| crystal | space group | system | theory | remark | result | lab value |
|---|---|---|---|---|---|---|
| ordered In0.5Ga0.5Se0.125S0.125Te0.75 | Pm | - | DFT-r2SCAN | - | density of electronic states g(E) within roughly 0.4 eV on either side of the Fermi level 0.372 states/eV per atom | - |
| VRh2Ga | P4/mmm | - | DFT-r2SCAN | - | theoretical band gap 0.00 eV | - |
| ScAgGa | - | (100) surface slab, thickness ≈ 9 Å, indexed as {11-20} in the underlying hexagonal cell, Au substituted for the outermost Ag | DFT-r2SCAN | - | theoretical band gap 0.00 eV | - |
| CuO2Br | - | (11-20) surface slab, film thickness ~9 Å, plane indexed on the ordered lattice, Ag replacing the outermost Cu atoms | DFT-PBEsol | - | mean nearest-neighbour distance 1.968 Å; height difference Δz between the highest and lowest atoms 8.055 Å; nearest-neighbour separation between a substitutional atom and the host film 2.062 Å | - |
| Sr5Al6 | P-6m2 | Va(Sr)^{0} (14-fold site), 33-atom supercell, Al-rich conditions | DFT-PBEsol | - | defect formation enthalpy ΔHf 1.26 eV | - |
| TlCdF2Cl | P4mm | - | rVV10 | - | E_form -1.82 eV/atom | - |
| Ga3Al2As2Sb3 | I-4m2 | (100) surface, 8.4 Å film | PBEsol+D3(BJ) | doubtful: it includes the strain energy of another functional's geometry | surface formation energy 0.89 J m⁻² | - |
| Zn7Se2Te5 | Cm | Bi(Te) (site 1 of 5), 1 in every 15 substituted | DFT-r2SCAN | - | energy of substitution 2.13 eV | - |
| ordered Cd0.6Hg0.4Se0.2Te0.8 | Imm2 | - | DFT-HSE06 | - | E_form -0.48 eV/atom | - |
| TlHClBr | Cm | (010) surface, 7.5 Å film | DFT-HSE06 | doubtful: it includes the strain energy of another functional's geometry | surface formation energy 0.06 J m⁻² | - |
| wurtzite AlAs | - | - | DFT-HSE06 | - | theoretical band gap 2.39 eV | AlAs (phase not stated): band gap 2.24 eV (4 K) |
| Sc4Ru3Ga | R-3m | (10-10) slab, 6.5 Å thick layer | HSEsol | - | density of electronic states g(E) within roughly 0.2 eV on either side of the Fermi level 0.460 states/eV per atom | - |
| TiIr2 | Cmmm | (010) slab, 17.7 Å thick layer | PET-OMAD-S (machine-learned potential) | - | surface formation energy 2.91 J m⁻² | - |
| LaTl5S4 | P-1 | neutral S vacancy (next to 2 La and 4 Tl), 30-atom cell | r2SCAN+rVV10 | - | theoretical widest DOS gap near the Fermi level EF 0.781 eV; theoretical energy gap between occupied and unoccupied states 0.127 eV | - |
| Sc4Bi2O | I4/mmm | (100) slab, 4.3 Å thick layer | DFT-PBEsol | - | density of electronic states g(E) within roughly 0.2 eV on either side of the Fermi level 1.698 states/eV per atom | - |
| Mo3S5Te | - | Va(Mo)^{0} (next to 5 S and 1 Te) in a sheet, 27-atom simulation cell | DFT-r2SCAN | doubtful: the moment doesn't fit the electron count, so bands are partly filled on this k-mesh | total magnetization of the cell 1.5 μB; maximum spin magnetic moment on a single atom 0.244 μB | - |